Computed values

r²SCAN run on HfRhAs (Pnma, no. 62) finished: Hf-5d N(EF) per eV per Hf atom = 0.074, Rh-4d N(EF) per eV per Rh atom = 0.078, As-4s N(EF) per eV per As atom = 0.001, As-4p N(EF) per eV per As atom = 0.021
r²SCAN shifted to the HSE06 gap run on UO2(IO3)2 (P21/c, no. 14) finished: long-wavelength index of refraction = 1.98, ε∞ = 3.91, 589 nm refractive index = 2.03, zero-frequency electronic birefringence Δn(0) = 0.166, Δn at 589 nm = 0.188, V-number = 27
r²SCAN run on Y2AuAl (P4/mmm, no. 123) finished: minimum yttrium–aluminum bond distance d_min = 3.13 Å, minimum yttrium–gold bond distance d_min = 3.13 Å
r²SCAN run on La2Zn2Ge (C2/m) finished: La-5d N(EF) per eV per La atom = 0.47, La-4f N(EF) per eV per La atom = 0.047, Zn-3d N(EF) per eV per Zn atom = 0.005, Ge-4s N(EF) per eV per Ge atom = 0.014, Ge-4p N(EF) per eV per Ge atom = 0.097
r²SCAN run on ScZr2Ir3 (P4/mmm, no. 123) finished: mean Bader atomic volume of scandium = 9.8 Å³, mean Bader atomic volume of zirconium = 12.4 Å³, mean Bader atomic volume of iridium = 23.4 Å³
r²SCAN run on Ca3Pt3Tl2Pb (Amm2, no. 38) finished: σ_abs/V for a small spherical nanoparticle in water at λ = 400–700 nm = 20 μm²/μm³, σ_abs/V for a small spherical nanoparticle in water at λ = 700–1350 nm = 5.5 μm²/μm³
r²SCAN run on Ba3EuNb2O9 (P-3m1, no. 164) finished: electronic DOS at the Fermi energy = 0.28 per eV per atom
r²SCAN+rVV10 run on Bi4Se5S (C2/m) finished: electron density-of-states effective mass = 0.24 m_e, effective density of states in the conduction band at 300 K = 3e+18 cm^-3, splitting between the lowest and second-lowest conduction bands = 0.52 eV, hole effective mass mp* = 0.81 m_e, hole DOS effective mass = 2.8 m_e, effective DOS Nv (T = 300 K) = 1.2e+20 cm^-3